Calculated properties

compound & symmetry & case & method & remark & result \\
\hline
wurtzite zinc monoxide & P6₃mc & Zr substituting for Zn & DD-RSH-CAM & - & nearest-neighbor Zr-O distance (charge state +2) 1.96 Å; displacement of Zr from the lattice site in charge state +2 0.05 Å \\
β-gallia & - & Zr substituting for Ga, 4i site, CN = 6 (O), mean d = 2.00 Å & DFT (r2SCAN) & - & nearest-neighbor Zr-O distance (charge state +1) 2.03 Å; displacement of Zr from the lattice site in charge state +1 0.12 Å \\
rhombohedral yttrium oxide fluoride & - & Zr substituting for Y & DD-RSH-CAM & - & nearest-neighbor Zr-O distance (charge state +1) 2.05 Å; displacement of Zr from the lattice site in charge state +1 0.13 Å; nearest-neighbor Zr-O distance (charge state 0) 2.16 Å; displacement of Zr from the lattice site in charge state 0 0.10 Å; nearest-neighbor Zr-O distance (charge state -1) 2.32 Å; displacement of Zr from the lattice site in charge state -1 0.05 Å \\
IGZO & R3m & Zr substituting for In & hybrid DFT (HSE06) & - & nearest-neighbor Zr-O distance (charge state +1) 2.09 Å; displacement of Zr from the lattice site in charge state +1 0.23 Å \\
Si2ON2 & Cmc21 & Zr on Si's site & DD-RSH-CAM & - & nearest-neighbor Zr-O distance (charge state -2) 1.92 Å; displacement of Zr from the lattice site in charge state -2 0.55 Å; nearest-neighbor Zr-O distance (charge state -3) 2.02 Å; displacement of Zr from the lattice site in charge state -3 0.49 Å \\
tetragonal lead titanium oxide & - & Zr substituting for Ti & DD-RSH-CAM & - & nearest-neighbor Zr-O distance (charge state 0) 1.91 Å; displacement of Zr from the lattice site in charge state 0 0.00 Å \\
rutile tin(IV) oxide & - & Zr substituting for Sn & DFT (r2SCAN) & - & nearest-neighbor Zr-O distance (charge state 0) 2.09 Å; displacement of Zr from the lattice site in charge state 0 0.00 Å \\
rutile GeO2 & P42/mnm & Zr on Ge's site & hybrid DFT (HSE06) & - & nearest-neighbor Zr-O distance (charge state 0) 2.03 Å; displacement of Zr from the lattice site in charge state 0 0.01 Å \\
ferroelectric lithium metaniobate & R3c & Zr substituting for Li & hybrid DFT (HSE06) & this charge state isn't settled & nearest-neighbor Zr-O distance (charge state +3) 2.03 Å; displacement of Zr from the lattice site in charge state +3 0.08 Å; nearest-neighbor Zr-O distance (charge state +2) 2.03 Å; displacement of Zr from the lattice site in charge state +2 0.05 Å \\
m-hafnium dioxide & - & Zr substituting for Hf & DD-RSH-CAM & this charge state isn't settled & nearest-neighbor Zr-O distance (charge state -2) 2.08 Å; displacement of Zr from the lattice site in charge state -2 0.19 Å \\
cubic Sc2O3 & Ia-3 & Zr on Sc's site, on the 8a site with 6 O neighbours at a mean 2.12 Å & DD-RSH-CAM & - & nearest-neighbor Zr-O distance (charge state +1) 2.09 Å; displacement of Zr from the lattice site in charge state +1 0.00 Å; nearest-neighbor Zr-O distance (charge state 0) 2.13 Å; displacement of Zr from the lattice site in charge state 0 0.13 Å; nearest-neighbor Zr-O distance (charge state -1) 2.09 Å; displacement of Zr from the lattice site in charge state -1 0.28 Å \\
cubic strontium titanium oxide & - & Zr substituting for Ti & DFT (r2SCAN) & - & nearest-neighbor Zr-O distance (charge state 0) 2.04 Å; displacement of Zr from the lattice site in charge state 0 0.00 Å \\
dysprosium(III) oxide & Ia-3 & Zr substituting for Dy, lattice site of multiplicity 8 and Wyckoff letter a, bonded to 6 O, bond lengths averaging 2.28 Å & hybrid DFT (HSE06) & - & nearest-neighbor Zr-O distance (charge state +1) 2.12 Å; displacement of Zr from the lattice site in charge state +1 0.00 Å; nearest-neighbor Zr-O distance (charge state 0) 2.15 Å; displacement of Zr from the lattice site in charge state 0 0.17 Å; nearest-neighbor Zr-O distance (charge state -1) 2.12 Å; displacement of Zr from the lattice site in charge state -1 0.31 Å \\